1. InPd7 in I4/mmm: SG4 (remark: doubtful: it includes the strain energy of another functional's geometry) formation energy from the elements -0.23 eV per atom
2. CuNiTe in F-43m: MACE-MPA-0 (machine-learned potential) formation energy from the elements -0.08 eV per atom